Relaxed structures from a DFT study of an O vacancy holding one H in amorphous In-W-Zn oxide (In:W:Zn = 3:1:2)

They can include metastable forms and reference structures, such as a clean host or a free molecule. Learned potentials proposed many of the starting structures, and made any amorphous part.

A periodic cell (In30O95W10Zn20), relaxed in r2SCAN:
155
Lattice="12.8307 0 0 0 12.8307 0 0 0 12.8307" pbc="T T T"
O 12.418 0.448 0.015
O 11.14 2.756 0.087
O 12.435 5.262 0.105
O 2.234 5.345 0.241
In 9.052 3.242 0.343
O 7.172 11.103 0.254
O 0.954 2.876 0.431
In 11.256 11.349 0.359
O 4.491 2.807 0.451
In 6.955 6.295 0.549
O 9.174 9.27 0.579
O 3.312 8.675 0.725
O 11.484 8.317 0.915
O 0.542 10.744 0.974
In 4.082 4.89 1.119
Zn 6.101 2.124 1.171
O 7.915 1.688 1.281
W 12.319 1.863 1.279
W 0.787 4.766 1.344
O 8.927 6.674 1.333
O 6.664 8.414 1.297
In 2.807 1.89 1.44
In 0.703 8.713 1.524
In 8.567 12.429 1.683
O 6.145 4.797 1.955
W 10.083 7.794 2.021
O 1.029 0.99 2.147
O 10.397 11.464 2.164
O 2.481 3.86 2.272
O 12.484 3.637 2.393
O 9.421 3.739 2.363
Zn 4.087 8.197 2.416
O 0.826 6.138 2.5
O 11.273 1.358 2.612
O 4.074 6.266 2.777
O 7.321 11.281 2.88
Zn 6.944 9.429 3.021
O 5.967 2.157 3.121
O 10.927 6.585 3.083
O 2.112 8.514 3.12
O 9.267 8.818 3.221
Zn 10.839 4.512 3.335
O 3.495 1.462 3.511
In 8.166 2.485 3.522
O 12.19 9.144 3.481
O 4.984 9.313 3.615
O 8.832 0.472 3.723
W 5.983 5.161 3.781
Zn 10.791 10.517 3.788
In 1.374 0.217 4.033
Zn 2.33 3.185 4.1
In 2.345 6.601 4.08
O 6.43 6.835 4.142
O 7.455 4.374 4.3
O 2.347 11.277 4.317
Zn 4.207 10.889 4.362
In 1.058 9.626 4.588
O 12.33 12.226 4.643
O 5.4 12.427 4.649
In 10.653 0.766 4.718
W 5.101 1.367 4.681
Zn 11.681 7.438 4.705
O 4.722 4.365 4.788
In 7.809 11.692 4.84
O 1.163 1.978 5.027
O 2.038 4.789 5.109
O 7.158 9.544 5.073
O 11.354 4.917 5.152
O 9.496 2.54 5.276
O 0.701 7.303 5.433
O 9.745 10.81 5.394
O 6.62 1.943 5.479
In 5.52 8.234 5.482
O 3.751 7.112 5.699
In 8.788 8.892 6.125
O 4.066 1.635 6.155
In 0.246 5.071 6.242
O 10.63 8.049 6.184
O 4.439 9.991 6.261
Zn 10.003 4.233 6.352
O 0.508 9.967 6.537
In 3.594 5.245 6.636
O 8.008 12.643 6.659
O 10.922 0.458 6.829
Zn 1.882 2.095 6.793
O 8.301 5.059 6.841
In 12.584 11.93 6.754
In 8.225 1.843 6.946
O 6.912 7.47 6.981
Zn 1.346 7.744 7.291
Zn 11.627 9.205 7.321
O 0.304 3.35 7.495
O 5.537 4.972 7.616
O 0.875 0.605 7.726
O 3.071 3.47 7.703
O 1.684 5.836 7.653
O 9.915 2.873 7.926
O 11.258 5.597 7.875
In 9.373 11.683 7.894
W 7.166 5.835 7.977
O 8.451 9.814 7.952
W 3.917 9.997 7.985
In 11.811 1.882 8.168
O 2.724 8.716 8.206
O 11.368 10.912 8.239
In 4.824 2.53 8.298
O 3.181 11.551 8.291
O 6.803 2.092 8.418
O 12.519 7.928 8.584
O 8.562 7.042 8.903
O 5.343 9.732 9.014
Zn 2.159 0.113 9.15
In 1.565 4.153 9.091
W 11.646 6.513 9.344
In 7.264 8.705 9.276
O 7.71 4.722 9.444
O 6.049 6.83 9.434
O 3.514 1.375 9.542
Zn 9.381 3.623 9.559
O 8.728 12.694 9.601
O 11.458 0.701 9.879
Zn 12.016 11.571 9.96
O 0.261 5.778 10.136
O 0.231 3.006 10.299
O 2.924 5.102 10.335
Zn 7.063 2.408 10.354
O 5.274 3.341 10.369
O 10.557 4.971 10.385
In 4.976 5.427 10.478
O 10.703 7.504 10.598
O 0.973 12.375 10.568
In 8.799 6.157 10.818
O 3.436 7.79 10.757
Zn 9.866 0.842 10.916
O 7.796 9.998 10.875
Zn 0.147 1.269 11.027
O 8.884 2.511 11.108
In 7.594 12.12 11.216
In 4.336 1.624 11.406
In 1.848 6.523 11.396
O 11.604 10.436 11.414
O 3.043 10.627 11.435
O 6.289 0.887 11.492
Zn 11.906 4.023 11.476
Zn 11.887 8.588 11.748
O 7.65 7.639 11.771
W 3.819 9.098 11.904
O 5.543 9.335 11.919
O 8.08 4.881 12.34
O 0.878 8.094 12.281
O 5.087 5.998 12.496
In 1.621 11.843 12.475
O 9.447 12.518 12.491
O 3.012 0.537 12.707
W 7.549 9.347 12.704

A periodic cell (HIn30O94W10Zn20, charge +1), relaxed in r2SCAN:
155
Lattice="12.8307 0 0 0 12.8307 0 0 0 12.8307" pbc="T T T"
O 12.165 0.298 0.14
O 2.249 5.243 0.088
In 10.811 11.27 0.142
O 0.823 2.798 0.231
O 4.387 2.88 0.302
In 8.959 3.303 0.329
O 9.319 9.468 0.474
O 7.074 11.076 0.523
In 7.048 6.358 0.578
O 3.364 8.66 0.77
O 11.639 8.418 0.91
In 4.118 4.867 0.993
Zn 5.812 1.683 1.091
W 12.214 1.809 1.128
O 1.064 10.882 1.142
W 0.769 4.763 1.211
In 2.716 1.772 1.359
O 7.757 1.83 1.385
O 9.048 6.868 1.375
O 6.785 8.459 1.383
In 0.895 8.794 1.48
In 8.609 12.692 1.87
O 6.215 4.898 1.987
O 2.467 3.78 2.128
W 10.282 7.895 2.061
O 10.439 11.652 2.089
O 0.876 1.034 2.184
O 12.507 3.681 2.304
O 9.438 3.976 2.299
O 0.869 6.169 2.309
O 11.034 1.566 2.447
O 4.358 1.106 2.469
Zn 4.091 8.197 2.495
O 4.037 6.236 2.696
O 7.465 11.439 3.028
In 0.644 11.88 2.957
Zn 6.858 9.663 3.073
O 11.082 6.734 3.196
O 2.129 8.486 3.18
O 9.512 9.018 3.182
O 12.487 9.806 3.243
Zn 10.959 4.612 3.253
In 8.245 2.782 3.491
O 6.22 2.28 3.633
O 4.936 9.457 3.609
Zn 10.732 10.642 3.737
W 5.956 5.338 3.763
O 8.8 0.715 3.885
Zn 2.878 3.59 3.958
In 2.272 6.614 4.044
O 6.313 7.036 4.081
Zn 3.96 10.971 4.334
O 2.112 11.203 4.284
W 4.921 1.309 4.425
O 7.407 4.604 4.422
In 10.755 1.147 4.51
O 12.116 12.41 4.458
O 5.27 12.396 4.624
O 3.137 1.864 4.726
O 4.639 4.514 4.713
In 1.013 9.453 4.796
In 7.913 11.822 5
O 2.005 4.835 5.065
O 11.494 4.996 5.145
O 7.181 9.704 5.11
O 9.553 2.892 5.204
Zn 11.508 7.037 5.15
O 0.658 7.362 5.49
In 5.462 8.469 5.483
O 9.854 10.864 5.46
O 3.733 7.225 5.645
O 5.433 1.814 6.09
In 8.761 9.111 6.311
In 0.361 4.815 6.355
O 10.47 8.009 6.384
O 4.303 10.134 6.357
Zn 10.127 4.417 6.457
In 11.895 11.826 6.53
O 10.794 0.842 6.58
Zn 2.41 2.012 6.641
In 3.677 5.408 6.636
O 0.156 10.027 6.553
O 8.021 12.737 6.843
In 8.857 1.791 6.927
O 6.916 7.625 6.859
O 8.53 5.322 7.052
H 2.837 0.626 7.25
O 0.735 2.976 7.284
Zn 1.298 7.591 7.386
O 3.509 3.483 7.465
O 5.72 5.147 7.503
Zn 11.532 9.144 7.553
O 1.787 5.695 7.689
In 5.528 3.013 7.829
O 11.6 5.531 7.816
O 0.184 0.105 7.933
O 10.209 3.107 8.003
W 7.28 6.191 7.972
W 3.77 10.04 8.089
O 8.094 10.003 8.081
O 2.613 8.705 8.204
In 11.899 1.85 8.317
O 7.481 2.559 8.278
O 10.952 10.842 8.309
In 9.031 11.814 8.484
O 3.027 11.523 8.619
Zn 1.925 0.294 8.749
O 12.563 7.882 8.679
In 1.949 3.851 9.038
O 8.544 7.317 8.955
O 5.18 9.798 9.136
O 5.965 7.034 9.317
Zn 9.002 3.688 9.41
W 11.809 6.356 9.407
O 10.646 0.43 9.492
In 7.083 8.864 9.516
O 7.537 5.044 9.62
Zn 12.045 11.837 9.666
O 2.624 1.953 9.82
O 7.897 0.151 9.852
O 5.399 3.111 10.023
O 0.022 2.929 10.052
Zn 7.06 1.996 10.234
O 10.531 5.025 10.201
O 3.206 5.082 10.214
O 0.431 5.673 10.171
In 5.319 5.322 10.384
O 0.792 12.682 10.444
O 10.889 7.473 10.651
In 8.934 6.334 10.839
O 3.549 7.868 10.766
Zn 9.647 0.935 10.981
O 7.793 10.187 11.009
O 8.734 2.621 11.115
Zn 1.101 1.692 11.16
In 4.134 1.867 11.263
Zn 11.784 3.907 11.343
In 2.061 6.495 11.282
O 12.027 10.584 11.492
O 2.985 10.651 11.474
In 7.206 12.181 11.579
Zn 12.101 8.637 11.67
O 7.653 7.767 11.769
O 5.914 0.925 11.908
W 3.823 9.163 11.952
O 5.554 9.448 11.991
O 1.066 8.115 12.232
In 1.297 11.758 12.162
O 2.57 0.743 12.382
O 8.29 5.085 12.382
O 5.258 5.911 12.404
O 9.193 12.605 12.521
O 11.027 2.757 12.798
O 12.404 5.208 12.807
W 7.599 9.415 12.806

A periodic cell (HIn30O94W10Zn20, charge +1), relaxed in HSE06:
155
Lattice="12.8307 0 0 0 12.8307 0 0 0 12.8307" pbc="T T T"
O 2.264 5.262 0.107
In 10.789 11.295 0.138
O 12.156 0.315 0.159
O 0.829 2.792 0.236
O 4.396 2.883 0.287
In 8.967 3.298 0.336
O 9.298 9.469 0.46
O 7.047 11.048 0.493
In 7.059 6.343 0.556
O 3.381 8.672 0.755
O 11.618 8.4 0.931
In 4.128 4.866 0.978
Zn 5.816 1.69 1.078
W 12.223 1.816 1.137
O 1.081 10.909 1.143
W 0.793 4.742 1.223
In 2.735 1.768 1.365
O 7.753 1.833 1.384
O 9.026 6.868 1.405
O 6.784 8.456 1.362
In 0.867 8.837 1.472
In 8.586 12.695 1.866
O 6.198 4.916 1.974
O 2.479 3.769 2.11
W 10.271 7.876 2.072
O 10.402 11.661 2.071
O 0.901 1.028 2.17
O 12.524 3.664 2.302
O 9.452 3.939 2.309
O 0.875 6.108 2.344
O 4.38 1.16 2.481
O 11.087 1.562 2.474
Zn 4.062 8.188 2.492
O 4.035 6.223 2.701
O 7.427 11.47 3.026
In 0.66 11.901 2.965
Zn 6.818 9.691 3.061
O 11.069 6.727 3.207
O 2.091 8.464 3.153
O 9.53 9.015 3.174
O 12.496 9.839 3.216
Zn 10.977 4.604 3.252
In 8.254 2.777 3.503
O 4.916 9.439 3.614
O 6.264 2.224 3.713
W 5.939 5.352 3.745
Zn 10.739 10.661 3.719
O 8.822 0.71 3.866
Zn 2.87 3.606 3.949
In 2.264 6.622 4.059
O 6.306 7.034 4.08
Zn 3.948 10.954 4.343
O 2.101 11.178 4.274
O 7.388 4.612 4.374
In 10.751 1.131 4.517
W 4.916 1.312 4.454
O 12.126 12.415 4.464
O 5.219 12.405 4.629
O 3.135 1.881 4.717
O 4.648 4.512 4.701
In 0.985 9.455 4.776
In 7.937 11.82 4.982
O 2.001 4.845 5.067
O 7.176 9.701 5.102
O 9.533 2.872 5.221
O 11.506 4.985 5.165
Zn 11.507 7.024 5.17
O 9.835 10.864 5.431
O 0.663 7.391 5.487
In 5.468 8.459 5.476
O 3.746 7.208 5.639
O 5.378 1.79 6.128
In 8.762 9.123 6.283
In 0.368 4.799 6.367
O 10.459 8.03 6.37
O 4.318 10.12 6.359
Zn 10.115 4.407 6.46
O 0.137 10.052 6.52
In 11.935 11.863 6.545
O 10.819 0.855 6.577
Zn 2.422 2.024 6.64
In 3.678 5.4 6.627
O 8.054 12.733 6.822
In 8.872 1.782 6.946
O 6.895 7.608 6.866
O 8.51 5.327 7.051
H 2.83 0.622 7.243
O 0.742 2.983 7.302
Zn 1.302 7.585 7.396
O 3.515 3.497 7.477
O 5.716 5.142 7.515
Zn 11.528 9.168 7.536
O 1.791 5.692 7.678
In 5.532 3.017 7.838
O 11.608 5.534 7.827
O 0.191 0.126 7.961
O 10.209 3.1 8.008
W 7.272 6.187 7.975
W 3.783 10.048 8.08
O 8.11 9.988 8.064
O 2.6 8.75 8.188
In 11.905 1.862 8.337
O 7.473 2.531 8.278
O 10.951 10.875 8.29
In 9.03 11.799 8.464
O 3.082 11.541 8.609
O 12.544 7.885 8.665
Zn 1.939 0.292 8.767
In 1.964 3.851 9.043
O 8.527 7.308 8.954
O 5.185 9.775 9.113
O 5.969 7.021 9.325
Zn 8.999 3.68 9.418
W 11.806 6.366 9.404
O 10.661 0.455 9.5
In 7.089 8.858 9.49
O 7.543 5.041 9.612
Zn 12.035 11.852 9.691
O 7.917 0.115 9.846
O 2.633 1.961 9.837
O 5.392 3.122 10.017
O 0.037 2.947 10.055
Zn 7.055 1.98 10.237
O 10.542 5.035 10.203
O 3.183 5.095 10.227
O 0.424 5.714 10.174
In 5.292 5.324 10.372
O 0.805 12.672 10.475
O 10.881 7.472 10.631
In 8.931 6.322 10.825
O 3.501 7.879 10.772
Zn 9.627 0.926 10.974
O 7.77 10.162 10.996
O 8.725 2.615 11.123
Zn 1.103 1.696 11.159
In 4.145 1.873 11.261
In 2.038 6.501 11.31
Zn 11.796 3.918 11.355
O 11.979 10.588 11.502
O 3.017 10.663 11.49
In 7.204 12.156 11.563
Zn 12.076 8.648 11.678
O 7.673 7.75 11.776
O 5.921 0.912 11.862
W 3.828 9.162 11.945
O 5.554 9.401 11.968
In 1.353 11.786 12.184
O 1.039 8.117 12.258
O 2.602 0.75 12.394
O 8.333 5.087 12.393
O 5.278 5.883 12.389
O 9.165 12.601 12.521
O 11.035 2.761 12.821
O 12.44 5.202 12.826
W 7.594 9.396 12.794

A periodic cell (HIn30O94W10Zn20, charge +1), relaxed in r2SCAN:
155
Lattice="12.8307 0 0 0 12.8307 0 0 0 12.8307" pbc="T T T"
O 2.284 5.352 0.19
O 0.98 2.921 0.298
O 6.955 11.085 0.301
In 10.823 11.057 0.273
O 4.49 2.771 0.389
In 8.997 3.238 0.416
In 7.038 6.32 0.599
O 3.442 8.607 0.665
O 9.222 9.512 0.666
W 12.249 1.878 1.04
In 4.131 4.8 1.007
O 11.51 8.375 0.96
W 0.79 4.746 1.212
O 0.777 10.752 1.161
O 6.654 8.499 1.345
In 2.701 1.808 1.456
O 7.753 1.833 1.546
In 0.79 8.627 1.542
Zn 5.852 1.945 1.601
O 8.91 6.89 1.551
O 10.869 1.375 2.013
O 6.18 4.765 1.992
In 8.965 12.82 1.964
O 0.804 1.079 2.229
O 12.431 3.638 2.232
O 2.499 3.81 2.225
W 10.185 7.896 2.18
O 10.885 11.559 2.235
O 9.44 3.88 2.384
O 0.84 6.094 2.429
Zn 4.162 8.132 2.38
O 4.085 6.203 2.704
O 4.332 1.516 2.797
O 7.638 11.507 2.919
In 0.343 11.962 2.867
Zn 6.831 9.791 3.002
O 2.167 8.445 3.139
Zn 10.961 4.634 3.188
O 10.969 6.644 3.26
O 9.454 9.016 3.334
O 12.246 9.191 3.536
O 4.917 9.469 3.475
In 8.371 2.689 3.713
W 5.938 5.289 3.759
O 9.148 0.673 3.99
In 2.338 6.556 4.042
O 6.337 6.993 4.031
Zn 10.77 10.597 4.016
O 2.001 11.249 4.015
O 6.432 1.917 4.107
Zn 2.847 3.479 4.061
Zn 3.84 10.921 4.101
O 7.404 4.559 4.369
O 12.088 12.099 4.646
W 4.875 1.251 4.729
O 4.677 4.406 4.738
In 1.136 9.488 4.731
O 5.06 12.32 4.675
In 11.091 1.312 4.813
Zn 11.699 7.668 4.828
In 7.978 11.862 4.926
O 3.03 1.812 5
O 7.112 9.7 5.03
H 11.813 3.589 5.082
O 11.591 4.558 5.141
O 2.048 4.819 5.156
In 5.441 8.434 5.366
O 0.703 7.305 5.526
O 9.346 2.857 5.563
O 3.776 7.166 5.625
O 9.701 10.785 5.644
In 8.677 8.943 6.175
O 4.191 10.054 6.157
O 10.527 8.045 6.274
In 0.398 5.198 6.439
O 5.233 1.592 6.457
Zn 1.982 2.081 6.631
O 0.432 9.98 6.59
Zn 10.083 4.351 6.656
In 3.641 5.358 6.703
In 12.458 11.962 6.716
O 6.874 7.53 6.801
O 7.883 12.693 6.796
O 10.816 0.584 6.993
O 8.424 5.232 7.137
In 8.736 1.69 7.173
O 0.597 3.303 7.382
Zn 11.569 9.213 7.398
O 0.89 0.629 7.538
Zn 1.424 7.845 7.467
O 3.353 3.386 7.579
O 5.608 5.076 7.654
O 11.449 5.586 7.749
O 1.884 5.957 7.766
W 3.883 10.269 7.919
W 7.197 6.163 8.012
O 8.279 9.828 8.02
In 9.297 11.627 7.986
In 5.376 2.943 8.057
O 10.123 3.007 8.195
O 3.449 11.955 8.214
In 11.965 1.983 8.299
O 2.579 9.147 8.319
O 11.31 10.929 8.285
O 7.337 2.447 8.51
O 12.511 7.925 8.602
O 8.509 7.225 8.946
O 5.329 9.892 8.863
Zn 2.096 0.181 9.031
In 1.945 3.766 9.198
W 11.708 6.448 9.342
O 5.953 7.066 9.353
In 7.14 8.875 9.483
Zn 8.932 3.661 9.558
O 7.455 5.006 9.721
O 8.756 12.715 9.717
O 11.56 0.721 9.992
O 2.546 1.802 10.039
Zn 12.013 11.606 9.974
O 0.112 3.069 10.094
O 0.323 5.784 10.124
O 5.239 3.173 10.205
O 10.484 5.041 10.183
O 3.125 5.084 10.301
Zn 6.97 2.149 10.444
In 5.24 5.349 10.421
O 1.01 12.231 10.427
O 10.797 7.501 10.604
O 3.406 7.857 10.661
Zn 9.932 0.96 10.916
Zn 0.482 1.336 10.916
In 8.879 6.274 10.871
O 7.927 10.09 10.989
O 8.741 2.482 11.225
O 6.018 0.684 11.286
Zn 11.814 4.056 11.307
In 1.963 6.485 11.311
In 7.575 12.172 11.34
In 4.144 1.656 11.396
O 11.809 10.416 11.495
O 3.135 10.637 11.459
Zn 12.017 8.517 11.732
O 5.642 9.239 11.728
W 3.895 9.084 11.846
O 7.736 7.708 11.864
O 0.962 8.042 12.315
O 5.237 5.924 12.445
In 1.545 11.757 12.351
O 8.34 5.031 12.477
O 9.363 12.577 12.64
O 2.892 0.477 12.725
O 12.547 0.485 12.706
O 11.105 2.848 12.686
O 12.46 5.296 12.815
W 7.545 9.427 12.803

A periodic cell (HIn30O94W10Zn20, charge +1), relaxed in HSE06:
155
Lattice="12.8307 0 0 0 12.8307 0 0 0 12.8307" pbc="T T T"
O 12.495 5.298 0.014
O 2.302 5.377 0.221
O 1.006 2.937 0.304
O 6.928 11.047 0.303
In 10.744 11.022 0.269
O 4.505 2.769 0.389
In 9.003 3.235 0.41
In 7.051 6.292 0.581
O 9.186 9.487 0.64
O 3.431 8.611 0.674
W 12.256 1.898 1.039
In 4.143 4.794 1.007
O 11.495 8.386 0.972
W 0.819 4.729 1.224
O 0.81 10.787 1.17
O 6.648 8.484 1.344
In 2.708 1.81 1.444
O 7.765 1.824 1.514
O 8.91 6.88 1.544
In 0.774 8.68 1.539
Zn 5.857 1.924 1.617
In 8.961 0 1.969
O 10.889 1.34 1.968
O 6.169 4.801 1.987
O 0.815 1.083 2.216
O 12.44 3.612 2.221
O 2.521 3.796 2.216
W 10.18 7.874 2.175
O 10.859 11.551 2.208
O 9.45 3.844 2.383
Zn 4.141 8.132 2.394
O 0.854 6.011 2.483
O 4.083 6.199 2.721
O 4.308 1.489 2.788
O 7.641 11.524 2.936
In 0.369 11.986 2.868
Zn 6.824 9.807 3.02
O 2.127 8.427 3.133
Zn 10.97 4.613 3.187
O 10.965 6.635 3.252
O 9.452 8.991 3.309
O 12.24 9.18 3.53
O 4.911 9.462 3.492
In 8.366 2.692 3.718
W 5.918 5.304 3.754
O 9.163 0.695 3.981
O 6.415 1.916 4.03
Zn 10.788 10.601 3.986
O 1.997 11.218 4.003
Zn 2.84 3.495 4.061
In 2.334 6.564 4.062
O 6.332 6.988 4.057
Zn 3.843 10.926 4.107
O 7.375 4.559 4.334
O 12.101 12.109 4.619
W 4.872 1.269 4.705
O 4.674 4.413 4.732
In 1.107 9.489 4.727
O 5.029 12.35 4.69
In 11.132 1.351 4.785
Zn 11.691 7.655 4.832
In 8.036 11.872 4.923
O 3.042 1.825 5
O 7.12 9.687 5.038
H 11.804 3.609 5.095
O 11.594 4.574 5.164
O 2.049 4.828 5.167
In 5.447 8.43 5.376
O 0.707 7.322 5.541
O 9.288 2.889 5.571
O 3.785 7.157 5.629
O 9.717 10.774 5.613
In 8.686 8.959 6.171
O 4.225 10.055 6.18
O 10.521 8.061 6.273
O 5.274 1.651 6.402
In 0.408 5.177 6.457
Zn 1.986 2.067 6.635
Zn 10.066 4.364 6.648
O 0.399 10.023 6.562
In 3.643 5.35 6.701
In 12.427 11.984 6.698
O 6.85 7.535 6.837
O 7.935 12.692 6.791
O 10.834 0.615 6.982
O 8.419 5.275 7.139
In 8.759 1.697 7.159
O 0.614 3.292 7.395
Zn 11.576 9.229 7.397
O 0.892 0.614 7.535
Zn 1.433 7.819 7.48
O 3.372 3.384 7.589
O 5.611 5.076 7.646
O 11.473 5.596 7.767
O 1.895 5.939 7.761
W 3.89 10.267 7.924
In 5.401 2.952 8.042
W 7.184 6.165 8.022
O 8.271 9.83 8.01
In 9.276 11.621 8.027
O 10.133 3.015 8.184
O 3.467 11.946 8.224
In 11.969 1.991 8.293
O 2.574 9.163 8.291
O 11.287 10.953 8.28
O 7.346 2.429 8.493
O 12.511 7.93 8.606
O 5.312 9.874 8.881
Zn 2.092 0.163 9.035
O 8.484 7.236 8.963
In 1.978 3.738 9.212
W 11.72 6.458 9.348
O 5.942 7.044 9.368
In 7.131 8.868 9.46
Zn 8.949 3.659 9.559
O 7.467 5.002 9.704
O 8.737 12.679 9.75
O 11.553 0.735 9.98
O 2.569 1.787 10.041
Zn 12.007 11.611 9.981
O 0.133 3.079 10.088
O 0.324 5.817 10.145
O 5.247 3.171 10.185
O 10.499 5.06 10.187
O 3.113 5.083 10.317
Zn 6.982 2.124 10.421
In 5.227 5.334 10.421
O 1.006 12.223 10.437
O 10.8 7.507 10.586
O 3.357 7.877 10.682
Zn 9.918 0.939 10.915
Zn 0.473 1.341 10.905
In 8.877 6.274 10.858
O 7.863 10.07 10.985
O 8.748 2.48 11.219
O 6.017 0.67 11.261
Zn 11.84 4.071 11.31
In 1.956 6.481 11.342
In 4.163 1.659 11.395
In 7.547 12.145 11.36
O 11.761 10.425 11.506
O 3.134 10.645 11.499
Zn 12.013 8.531 11.732
O 5.609 9.204 11.759
O 7.73 7.689 11.868
W 3.869 9.086 11.864
O 0.947 8.042 12.343
O 5.256 5.884 12.437
In 1.557 11.798 12.362
O 8.369 5.028 12.468
O 9.327 12.556 12.646
O 2.92 0.486 12.724
O 12.598 0.539 12.689
O 11.12 2.863 12.692
W 7.508 9.396 12.8

A periodic cell (HIn30O94W10Zn20, charge +1), relaxed in r2SCAN:
155
Lattice="12.8307 0 0 0 12.8307 0 0 0 12.8307" pbc="T T T"
O 11.071 2.7 0.096
O 12.363 5.193 0.054
O 2.211 5.323 0.145
In 10.946 11.514 0.096
O 7.22 11.174 0.224
O 0.956 2.81 0.402
O 4.475 2.871 0.368
In 8.953 3.266 0.357
O 9.239 9.322 0.514
In 6.962 6.341 0.577
O 3.356 8.693 0.731
O 11.58 8.349 0.926
In 4.077 4.87 1.043
O 0.951 10.918 1.146
W 0.779 4.682 1.217
W 12.264 1.831 1.296
O 8.924 6.753 1.331
O 6.692 8.553 1.324
In 2.759 1.823 1.434
O 7.662 1.846 1.447
In 0.825 8.832 1.393
Zn 5.797 2.055 1.568
In 8.439 12.581 1.667
O 6.155 4.813 1.987
W 10.145 7.83 1.977
O 10.308 11.571 1.994
O 0.98 0.926 2.213
O 2.503 3.82 2.225
O 12.474 3.559 2.348
O 9.48 3.807 2.334
O 0.806 5.965 2.444
Zn 4.002 8.156 2.47
O 11.238 1.269 2.595
O 4.056 6.214 2.746
O 4.365 1.641 2.846
O 7.078 11.548 2.852
O 10.96 6.623 3.049
O 2.024 8.355 3.04
Zn 6.606 9.72 2.95
In 0.585 11.855 3.068
O 9.431 8.886 3.216
O 12.392 9.872 3.241
Zn 10.963 4.508 3.295
In 8.349 2.588 3.578
O 4.781 9.39 3.649
Zn 10.574 10.518 3.616
O 8.873 0.529 3.688
W 5.948 5.242 3.788
In 2.262 6.46 4.01
Zn 2.847 3.484 4.062
O 6.337 6.918 4.202
O 6.46 1.831 4.269
O 7.412 4.434 4.318
Zn 3.788 10.81 4.524
O 1.928 11.034 4.456
O 4.676 4.331 4.694
In 0.89 9.138 4.659
W 4.825 1.289 4.792
In 7.627 11.898 4.804
O 4.964 12.352 4.767
In 10.565 0.51 4.887
O 12.43 12.461 4.85
O 2.951 1.819 5.01
Zn 11.345 6.95 4.971
O 7.075 9.713 4.969
O 2.039 4.768 5.233
O 11.387 4.949 5.17
O 0.483 7.098 5.156
O 9.671 11.074 5.222
O 9.518 2.578 5.339
In 5.443 8.401 5.519
O 3.702 7.204 5.595
In 8.726 9.085 5.989
O 10.558 8.232 6.082
Zn 10.031 4.268 6.378
In 0.313 5.248 6.431
O 4.346 10.109 6.375
O 5.071 1.653 6.531
O 0.56 9.528 6.634
In 0.579 11.727 6.603
Zn 2.014 2.241 6.68
O 7.887 12.704 6.652
In 3.532 5.496 6.762
O 8.43 5.298 6.852
O 10.601 0.643 7.002
O 6.971 7.71 6.955
In 8.632 1.747 7.122
H 2.339 11.416 7.119
Zn 11.557 9.229 7.382
O 0.535 3.401 7.455
O 5.636 5.159 7.471
O 0.956 0.781 7.603
O 3.286 3.567 7.626
O 1.754 6.234 7.69
Zn 1.446 8.114 7.723
O 11.393 5.764 7.827
In 9.523 11.77 7.809
O 8.651 9.907 7.892
O 10.154 3.092 8.001
W 7.266 6.075 7.954
O 11.629 11.067 8.008
In 5.289 3.061 8.081
W 3.932 10.476 8.124
In 11.94 1.921 8.197
O 7.237 2.476 8.412
O 2.651 9.37 8.644
O 12.426 8.077 8.827
O 3.836 12.139 8.777
O 8.601 7.232 8.918
O 5.435 9.895 8.895
Zn 2.214 0.309 9.085
In 7.298 8.896 9.172
In 1.837 3.748 9.29
O 6.036 6.994 9.343
O 7.688 4.966 9.447
W 11.678 6.516 9.426
Zn 9.223 3.728 9.504
O 8.707 12.752 9.5
Zn 12.132 11.572 9.802
O 11.459 0.662 9.861
O 2.767 1.95 9.936
O 0.296 5.764 10.141
O 0.043 2.991 10.205
O 5.324 3.43 10.222
O 3.001 5.166 10.243
O 10.517 5.04 10.31
Zn 7.047 2.391 10.385
O 1.013 12.401 10.448
In 5.044 5.574 10.454
O 10.71 7.495 10.735
Zn 9.826 0.959 10.763
O 3.544 7.761 10.769
In 8.831 6.296 10.853
O 7.837 10.062 10.851
Zn 0.142 1.265 11.018
O 8.853 2.601 11.112
In 7.506 12.156 11.082
O 6.14 0.863 11.223
In 4.254 1.779 11.348
In 1.887 6.551 11.308
Zn 11.759 3.976 11.432
O 11.781 10.523 11.403
O 3.025 10.585 11.402
Zn 11.922 8.64 11.719
O 7.605 7.702 11.804
W 3.855 9.109 11.901
O 5.566 9.443 11.907
O 0.943 8.166 12.199
O 8.107 4.965 12.344
In 1.659 11.909 12.338
O 9.273 12.73 12.407
O 5.119 6.042 12.496
O 3.072 0.536 12.68
W 7.574 9.41 12.701
O 12.406 0.409 12.826
